DFT results

| formula | space group | theory | remark | HSE06 hole DOS mass [m_e] |
|---|---|---|---|---|
| α-dysprosium sesquisulfide | - | HSE06 with spin-orbit coupling where it matters, at 300 K | without spin-orbit coupling | 0.76 |
| B1 indium(III) nitride | - | HSE06 with spin-orbit coupling where it matters, at 300 K | - | 9.05 |
| wurtz-stannite Ag2CdGeS4 | - | HSE06 with spin-orbit coupling where it matters, at 300 K | - | 1.12 |
| HfZr2N4 | Cmcm, no. 63 | HSE06 with spin-orbit coupling where it matters, at 300 K | - | 1.05 |
| MgHgSn2P4 | I-4, no. 82 | HSE06 with spin-orbit coupling where it matters, at 300 K | - | 0.83 |
| ZnBeSi2N4 | I-4, no. 82 | HSE06 with spin-orbit coupling where it matters, at 300 K | - | 5.11 |
| Pb2GeTeSe2 | P3m1, no. 156 | HSE06 with spin-orbit coupling where it matters, at 300 K | - | 0.58 |
| Ag2MgSnSeS3 | Cm, no. 8 | HSE06 with spin-orbit coupling where it matters, at 300 K | - | 1.38 |
| Cu3SnP7 | P2_1/m, no. 11 | HSE06 with spin-orbit coupling where it matters, at 300 K | - | 1.02 |
| ZnInAsSe | R3m, no. 160 | HSE06 with spin-orbit coupling where it matters, at 300 K | - | 0.35 |
| Zn3TeS2 | Cc, no. 9 | HSE06 with spin-orbit coupling where it matters, at 300 K | - | 0.73 |
| orthorhombic AIS | - | HSE06 with spin-orbit coupling where it matters, at 300 K | - | 1.31 |